Computed values

[rev-vdW-DF2 on r²SCAN+rVV10 geometries] Ru adatom on a free-standing 1T-PtSe₂ monolayer containing a single top-layer Se vacancy (remark: the same calculation in r2SCAN+rVV10 missed its lab check): adsorption energy at the most stable site, relative to the isolated atom (positive = bound) = 5.05 eV, energy at the most stable site relative to an adatom on the pristine sheet = -1.54 eV
[HSE06 on r²SCAN geometries] interstitial metal atom, Cu, in organosilicate low-k dielectric (SiCOH) with [CH3]/[Si] = 2/3, charge +1, mean over cells (remark: not checked against measurements; the glass is a bond-switching model): activation barrier for moving 10 Å from the ground-state site = 0.70 eV
[ωB97X-D3(BJ)] gas-phase ligand exchange Cu(dmap)2 + BH3 → CuH(dmap) + BH2OCH(CH2N(CH3)2)(CH3), dmap: 1-dimethylamino-2-propoxide: transition-state entropy at 298 K and 1 bar (relative to the separated reactants, doublet path, step 1 of 2) = -173.7 J/(mol K), zero-point contribution to the transition-state enthalpy (relative to the separated reactants, doublet path, step 1 of 2) = 19.5 kJ/mol
[RPBE//r²SCAN+rVV10] Mo(110), with half a layer of O in threefold hollows (2×1), after adsorbing 10.7 F per nm², removal of one surface atom as MoO2F2(g), 1.12 nm² cell (remark: not checked against measurements; a rebuilt layer, which a real surface needn't reach; an upper bound): ΔE_removal at the most favorable site found, with any ligands drawn from the surface = -0.58 eV